Q: What does r2SCAN+rVV10 give for the reaction Zn(C2H5)2(g) → ZnC2H5* + C2H5* (dissociative adsorption; ZnC2H5 goes to the P atom and C2H5 to the Ga atom) at two bonded surface atoms (bare Ga and bare P) on clean GaP(110) (1.25 nm² cell)?
A: The change in zero-point energy upon adsorption, before any reaction is 0.00 eV and the zero-point correction to the energy of reaction, from isolated reactants to the product is 0.02 eV.

Q: What does PBE0-D3(BJ)/SMD//B3LYP-D4 give for neutral Si–O bond hydrolysis in SiF3–OSiH3 (SiO2 cluster model) in water (microsolvated with 1 extra H2O, in neat H2O, associative (via adduct)) (remark: this method missed its lab check; no saddle was found, so a constrained structure stands in for it)?
A: The G(TS1) − G(separated reactants) for Si–O formation at 25 °C is 20.8 kJ/mol.